Computed values

Q: What does vdW-DF3-opt2 give for PbGe3Se4 in P-6m2?
A: The calculated energy gap is 0.00 eV.

Q: What does DFT-r2SCAN give for ordered SbOI₀.₅Cl₀.₅ in C2/m?
A: The enthalpy of formation is -1.10 eV per atom.

Task: estimate the DFT-r2SCAN result for petříčekite (copper diselenide).
Answer: min. plasma freq. over all directions 4.22 eV, largest plasma energy ħω_p along any direction 5.28 eV, root-mean-square Fermi speed ⟨v_F²⟩^(1/2) 6.00 10⁵ m/s, ρλ product 13.6 10⁻¹⁶ Ω m², ρλ along the best axis 11.2 10⁻¹⁶ Ω m² and resistivity–mean free path product along the least favorable axis 16.2 10⁻¹⁶ Ω m²

Task: estimate the r2SCAN+D3 result for chlorine in Cmce.
Answer: enthalpy of formation -0.18 eV per atom

Task: estimate the r2SCAN+rVV10 result for CaPbCl₄ in P4/mmm.
Answer: volume per atom 26.4 Å³ per atom

Q: What does DFT-r2SCAN give for Na2UO4 in Pbam (remark: without LO-TO splitting)?
A: The ω_max(Γ) is 760 1/cm.

Task: estimate the r2SCAN+rVV10 result for Rb₂LiYCl₆ in Fm3̄m.
Answer: calculated density 2.96 g/cm^3, formation energy with respect to competing phases 2 meV/atom and cohesive energy (E_coh) 4.03 eV per atom

Q: What does DFT-r2SCAN give for LuCuS₂ in Pnma?
A: The average lattice thermal conductivity κL at 300 K without isotope scattering (Boltzmann transport equation, r2SCAN) is 2.04 W/(m K) and the fractional four-phonon contribution to the inverse lifetime of heat-carrying phonons at 300 K from Boltzmann transport theory at the r2SCAN level is 18 %.

Q: What does rev-vdW-DF2 give for GaOF in Pmn2₁?
A: The net magnetization is 0.00 μB/atom.

Task: estimate the DFT-PBEsol result for HgTaS2 in P63/mmc.
Answer: calculated density 8.96 g/cm^3 and Fermi-level density of states 0.48 per eV per atom

Q: What does DFT-r2SCAN give for MgZrN₂ in I4₁/amd?
A: The Fröhlich polaron mass for holes is 0.827 m0, the dimensionless Fröhlich parameter α (electrons) is 0.80, the binding energy of the large electron polaron is 65.1 meV, the Fröhlich αh is 1.13, the binding energy of the large hole polaron is 93.3 meV and the average LO phonon energy is 81 meV.

Q: What does DFT-r2SCAN give for CaSnP2Se6 in Pc?
A: The volume per atom is 25.9 Å³ per atom.